Calculated properties

compound & symmetry & functional & cell volume per atom [Å³ per atom] \\
\hline
hexagonal YGaO3 & P63cm & MACE-MPA-0 (machine-learned potential) & 12.7 \\